First-principles data

r²SCAN+rVV10 predicts that cubic Cs2CdPdCl6 (cesium cadmium palladium chloride) in Fm-3m, No. 225 has a calculated lowest direct bandgap of 0.47 eV.